DFT results

1. P on Sn's site in free-standing monolayer 1T-SnS2: r2SCAN+rVV10 + spin-orbit coupling (remark: such values missed their lab check) (+2/+1) charge transition level above the VBM -0.80 eV, (+2/+1) charge transition level below the CBM 2.75 eV, (+2/+1) transition level referenced to vacuum -7.91 eV, (+1/0) charge transition level above the VBM 1.00 eV, (+1/0) charge transition level below the CBM 0.96 eV, (+1/0) transition level referenced to vacuum -6.11 eV
2. amorphous Ta2O5 surface bearing 4.7 OH groups per nm², reaction O-[C5H13O2Si]* + MoO2Cl2 → O-MoO2Cl* + [C5H13O2Si]Cl at a full inhibitor layer of trimethoxy(propyl)silane (bound by Si(nPr)(OMe)3 + H* → SiC5H13O2* + CH4O; 1.6 per nm²), less one molecule per cell,, 1.27 nm² surface unit cell, gas-phase pressure of 10 Pa: transition-state theory on ωB97M-V//r2SCAN+rVV10 (remark: not checked against measurements; an unconfirmed saddle; one patch of a glass that a learned potential made; the separated products may be too high; the slab has a lower form; with estimated vibrations) log10(r_net / s⁻¹) per site at 250 °C, competing reactions neglected -8.0, log10(r_net / s⁻¹) per site at 400 °C, competing reactions neglected -6.4, log10(r_net / s⁻¹) per site at 550 °C, competing reactions neglected -5.3
3. beta-Si3N4, Mg substituting for Si next to a N monovacancy, N site with Si coordination number 3 and average bond distance 1.73 Å, supercell moment 1 μB for charge 0, 0 μB for charge -1: DD-r2SCAN (remark: one charge is never the lowest (negative U); from an extrapolated curve; such barriers missed their lab check, and real ones can be far lower) Eb,n (classical, CC diagram, q = 0 before capture) 2.00 eV, ΔEb for e⁻ capture (Marcus), initial charge state 0 2.19 eV, classical activation energy for hole capture at charge -1, from the CC diagram 0.01 eV, hole capture barrier from Marcus theory (initial charge state -1) 0.00 eV
4. RhAl (Pm-3m), free-standing 0.63 nm thick (110) film, 3 atomic layers, 300 K, current along [1-10]: PBEsol + non-self-consistent spin-orbit coupling on rescaled r2SCAN geometries (remark: not checked against measurements) ballistic conductance divided by width (Gb/W) 5.03 G₀/nm, conductance per unit cross-section in the ballistic limit 0.618 ×10¹⁵ S/m², ballistic conductance per unit area relative to bulk 1.47, fraction of bulk conductivity at the same constant scattering time 1.06
5. trigonal MoCl4 (P-31m): rev-vdW-DF2 (remark: not checked against measurements; has imaginary modes; open d shells are described poorly without a U) ΔHf -1.0 eV/atom [experimental value: MoCl4 (phase not stated): formation enthalpy = -114.8 kcal/mol (298 K)]
6. the reaction Ti(CH3C(CH2)CH3)Br3* → TiBr3* + CH3C(CH2)CH3* on Al-terminated Al3Ti(110): r2SCAN+rVV10//rev-vdW-DF2 (remark: the same calculation in rev-vdW-DF2 missed its lab check; may include the slab's own magnetism) transition-state energy relative to the adsorbed reactant 0.44 eV
7. fcc Rh(111)/B (7.1 atoms/nm²)/fcc Rh(111) interface, listed bottom first, close-packed rows parallel across the junction, the two leads twinned: r2SCAN + Landauer transport (remark: this method missed its lab check on sharp joins of pure metals; an idealized interface; it has moments that may be an artifact) specific resistance (resistance × area) 0.608 fΩ m², mean reflection coefficient for electrons 56.9 %, G/A (Landauer) 0.9358 ×10¹⁵ S/m²
8. triclinic HfZrO4 (P-1), Al substituting for Hf, alloy with ordered site occupancies: HSE (remark: not checked against measurements) q_max (stable charge states) 1 e, lowest charge state that is stable -1 e
9. the aqueous equilibrium [Ce(NO3)(H2O)8]²⁺ ⇌ [Ce(NO3)(OH)(H2O)6]⁺ + H2O + H⁺, ligand, in any protonation state: nitrate: ωB97M-V/C-PCM//B3LYP-D4 with no outer waters and a literature proton hydration energy (remark: the same calculation in ωB97M-V/SMD missed its lab check) acidity constant pK_a at 25 °C -2.0
10. elementary step cyclo[CH2CHCHCHCH2CHCHCH]* → cyclo[CH2CHCHCHCHCHCHCH]* + H* over Si-terminated PtSi(011) (lattice parameters b < a < c): r2SCAN+rVV10//rev-vdW-DF2 (remark: not checked against measurements) reaction energy with each species adsorbed separately 0.05 eV
11. monoclinic (P21/c) HfO2 with Gd on 12.5% of the cation sites and compensating vacancies on 3.12% of the O sites, clamped to the polar phase's (001) plane at 0% biaxial strain, in its own lowest orientation, one quasi-random Hf28Gd4O62 cell: r²SCAN (remark: not checked against measurements) shortest pseudocubic lattice parameter 5.077 angstrom, intermediate pseudocubic lattice parameter 5.274 angstrom, pseudocubic long-axis length 5.324 angstrom
12. Ir/Rh(2 ML)/Ir(111) with the overlayer pseudomorphic, single adatom: transition-state theory on PBEsol (remark: not checked against measurements; functionals disagree on its spin; the added element's arrangement is assumed) adatom hop rate per path along the easy diffusion direction at 25 °C 1.2e+06 s⁻¹, adatom hop rate per path along the easy diffusion direction at 100 °C 2.3e+07 s⁻¹, adatom hop rate per path along the easy diffusion direction at 250 °C 6.4e+08 s⁻¹, adatom hop rate per path along the easy diffusion direction at 400 °C 4.1e+09 s⁻¹
13. alpha-quartz SiO2, Os substituting for Si, charge +1, spin 1/2, about C2 symmetry, nucleus: Si with 4 O at 1.59 to 1.67 Å, 3.18 Å from the atom with the most spin, mean of 2 alike: PBEsol on HSE06 geometries atomic spin population (Voronoi partitioning) 0.004 electrons
14. gas-phase reaction Ag(NEtMe) → Ag + NEtMe: PBE0-D3(BJ) r(Ag-N), leaving ligand, reactant geometry 2.069 angstrom, total Wiberg-Mayer bond index to the leaving ligand 0.76, relaxed force constant of the bond that breaks 163 N/m, sum of Bader atomic charges over the leaving ligand in the reactant -0.39 e, electronic dissociation energy to frozen fragments 113 kJ mol⁻¹
15. gas-phase dissociation AlH(iPr)⁺ → Al(iPr) + H⁺: ωB97M-V//ωB97X-D3(BJ) (remark: not checked against measurements) dissociation energy at 0 K 9.03 eV
16. bare Ru(0001), reaction Hf(NMe2)4 → C8H23HfN4* + H* (by C-H scission; Hf(NMe2)4 = tetrakis(dimethylamido)hafnium) at a full inhibitor layer of hexanethiol (bound by HexSH → C6H13S* + ½ H2; 5.7 per nm²), less one molecule per cell,, 1.57 nm² cell, gas at 10 Pa: transition-state theory on r2SCAN+rVV10 (remark: not checked against measurements; from a constrained structure, not a true saddle; with estimated vibrations) Arrhenius activation energy of the surface reaction starting from the adsorbed state at 250 °C 3.56 eV, log10 of the attempt frequency for reaction from the adsorbed state in s⁻¹ at 250 °C 8.6, lg(k/s⁻¹) for the reaction starting from the adsorbed state, 250 °C -25.7, log10 of the reactive sticking coefficient at 250 °C -39.0